Simulation summary

[r2SCAN + T-matrix and Boltzmann transport] zincblende BP in F-43m, Cr atom occupying a B lattice site (Cr_B), charge -1, no free-carrier scattering, 1e20 defects/cm³ (remark: this method missed its lab check on dopants that give free carriers): average defect scattering rate of 1.5 THz phonons from the force-constant difference alone = 0.072 ns⁻¹, average defect scattering rate of 2 THz phonons from the force-constant difference alone = 0.23 ns⁻¹, average defect scattering rate of 3 THz phonons from the force-constant difference alone = 1.2 ns⁻¹, average defect scattering rate of 4 THz phonons from the force-constant difference alone = 4.3 ns⁻¹, average defect scattering rate of 6 THz phonons from the force-constant difference alone = 46 ns⁻¹, average defect scattering rate of 8 THz phonons from the force-constant difference alone = 160 ns⁻¹
[r2SCAN + T-matrix and Boltzmann transport] GaSb, Al in an interstitial position (Al_i), charge +1, no free-carrier scattering, 1e20 defects/cm³ (remark: this method missed its lab check on dopants that give free carriers; the defect's scattering is probably a little low): average defect scattering rate of 0.5 THz phonons from the force-constant difference alone = 0.059 ns⁻¹, average defect scattering rate of 1 THz phonons from the force-constant difference alone = 1.7 ns⁻¹, average defect scattering rate of 1.5 THz phonons from the force-constant difference alone = 49 ns⁻¹, average defect scattering rate of 2 THz phonons from the force-constant difference alone = 53 ns⁻¹, average defect scattering rate of 3 THz phonons from the force-constant difference alone = 47 ns⁻¹
[HSE06 (partly with r2SCAN force constants) + T-matrix and Boltzmann transport] ZnInGaO4 in R3m, Sb on In's site, ordered model, charge +2, no free-carrier scattering, 1e20 defects/cm³ (remark: the same calculation in r2SCAN missed its lab check on dopants that give free carriers; the defect's scattering is probably a little low; the real, disordered material conducts heat much less well): average defect scattering rate of 0.5 THz phonons from the force-constant difference alone = 0.015 ns⁻¹, average defect scattering rate of 1 THz phonons from the force-constant difference alone = 0.22 ns⁻¹, average defect scattering rate of 1.5 THz phonons from the force-constant difference alone = 1.0 ns⁻¹, average defect scattering rate of 2 THz phonons from the force-constant difference alone = 3.3 ns⁻¹
[r2SCAN + T-matrix and Boltzmann transport] zincblende GeSi, N in an interstitial position (N_i), ordered model, charge +1, no free-carrier scattering, 1e20 defects/cm³ (remark: this method missed its lab check on dopants that give free carriers; rough, as its electronic state depends on the k-points; the real, disordered material conducts heat much less well): average defect scattering rate of 0.5 THz phonons from the force-constant difference alone = 0.061 ns⁻¹, average defect scattering rate of 1 THz phonons from the force-constant difference alone = 1.7 ns⁻¹, average defect scattering rate of 1.5 THz phonons from the force-constant difference alone = 70 ns⁻¹, average defect scattering rate of 2 THz phonons from the force-constant difference alone = 38 ns⁻¹, average defect scattering rate of 3 THz phonons from the force-constant difference alone = 59 ns⁻¹, average defect scattering rate of 4 THz phonons from the force-constant difference alone = 61 ns⁻¹
[r2SCAN + T-matrix and Boltzmann transport] zinc-blende ZnSe in F-43m, Sn on Se's site, neutral, 2 unpaired electrons, 1e20 defects/cm³ (remark: this method missed its lab check; leaves out scattering by the defect's spin or reorientation; rough, as its electronic state depends on the k-points; rough, as a distortion around the defect is nearly unstable): average defect scattering rate of 0.5 THz phonons from the force-constant difference alone = 40 ns⁻¹, average defect scattering rate of 1 THz phonons from the force-constant difference alone = 81 ns⁻¹, average defect scattering rate of 1.5 THz phonons from the force-constant difference alone = 54 ns⁻¹, average defect scattering rate of 2 THz phonons from the force-constant difference alone = 64 ns⁻¹, average defect scattering rate of 3 THz phonons from the force-constant difference alone = 47 ns⁻¹
[r2SCAN + T-matrix and Boltzmann transport] 4H-SiC in P63mc, interstitial Al, 4H polytype, charge +1, no free-carrier scattering, 1e20 defects/cm³ (remark: this method missed its lab check on dopants that give free carriers; the defect's scattering is probably a little low): average defect scattering rate of 2 THz phonons from the force-constant difference alone = 0.21 ns⁻¹, average defect scattering rate of 3 THz phonons from the force-constant difference alone = 1.2 ns⁻¹, average defect scattering rate of 4 THz phonons from the force-constant difference alone = 4.4 ns⁻¹, average defect scattering rate of 6 THz phonons from the force-constant difference alone = 55 ns⁻¹, average defect scattering rate of 8 THz phonons from the force-constant difference alone = 120 ns⁻¹, average defect scattering rate of 12 THz phonons from the force-constant difference alone = 180 ns⁻¹
[PBEsol (partly with r2SCAN force constants) + T-matrix and Boltzmann transport] monoclinic HfO2 in P21/c, Co on Hf's site, charge -2, 3 unpaired electrons, no free-carrier scattering, 1e20 defects/cm³ (remark: the same calculation in r2SCAN missed its lab check on dopants that give free carriers; the defect's scattering is probably a little low; leaves out scattering by the defect's spin or reorientation; the host's anharmonic force constants fit less well than usual): average defect scattering rate of 1.5 THz phonons from the force-constant difference alone = 7.0 ns⁻¹, average defect scattering rate of 2 THz phonons from the force-constant difference alone = 60 ns⁻¹, average defect scattering rate of 3 THz phonons from the force-constant difference alone = 91 ns⁻¹, average defect scattering rate of 4 THz phonons from the force-constant difference alone = 66 ns⁻¹, average defect scattering rate of 6 THz phonons from the force-constant difference alone = 79 ns⁻¹, average defect scattering rate of 8 THz phonons from the force-constant difference alone = 81 ns⁻¹